We ran the study of a defect in DD-RSH-CAM (with r2SCAN+rVV10's lattice and size correction) on Cu_Mg in Mg2CdSeS2 (Cmc21) and found that its EC − ED (DD-RSH-CAM) is 3.74 eV, its DD-RSH-CAM acceptor transition level of the defect relative to the valence band maximum is 2.99 eV and its DD-RSH-CAM depth of the defect's deepest level from the nearer band edge is 1.29 eV.

We ran r²SCAN on F_i in Zr2TiC2 (zirconium titanium carbide) (C2/m) and found that its binding energy (BE) of one additional F atom is 4.57 eV, its ΔV_rel(F_i) is 3.1 Å3 and its Δμ_tot of the cell upon incorporation of a single F atom is 0.00 Bohr magnetons.

When the (121) perovskite YCrO3 surface is calculated with r²SCAN (remark: about 0.3 eV less on a face of like energy), the χ (semilocal DFT) is 2.92 eV and the ionization potential (semilocal DFT) is 5.45 eV.

When a (210) slab of Zr6ZnGa intermetallic (Pm-3) is calculated with r²SCAN, the specific surface energy is 1.84 J m⁻².

We ran r2SCAN, against HSE06's band edges on Cu_i in Ca2Bi2O5 (calcium bismuth oxide) (P-1) and found that its donor ionization energy ΔED from the conduction band edge is 0.76 eV, its acceptor energy level EA measured from the top of the valence band is 2.98 eV and its deepest defect level measured from the nearest band edge is 1.31 eV.

When Tl2Zr3Te6 (thallium zirconium telluride) (C2/m) is calculated with r2SCAN+rVV10, the density is 6.78 g/cm^3, the ΔE vs. competing phases is 20 meV/atom, the cohesive energy is 4.26 eV/atom and the total DOS at the Fermi energy is 0.45 per eV per atom.

We ran a fit to the RPA's screening (on r2SCAN's bands) on pyrochlore Sc2Ge2O7 and found that its inverse screening length μ is 1.48 Å⁻¹.

We ran r²SCAN on Ca7Pt24GeO48 (Cmm2) (spin polarization neglected) and found that its formation energy per atom is -1.17 eV/atom.

When Sr2GaGeP (Cmc21) is calculated with HSE, the magnetic moment per atom is 0.00 μB per atom.

We ran the study of doping limits (r2SCAN, against HSE06's band edges) on Sr2Ge (strontium germanide) (Fm-3m) and found that its E_pin(p-type) − E_VBM is -0.01 eV and its n-type Fermi-level pinning position below the conduction band edge is -0.86 eV.

We ran GGA-PBEsol on VNi47Ge16 (vanadium nickel germanide) (I4/mmm) and found that its magnetic moment per atom is 0.00 μB per atom.

We ran r²SCAN on Na3Au2Bi3 intermetallic (Cmcm) and found that its calculated bandgap is 0.00 eV.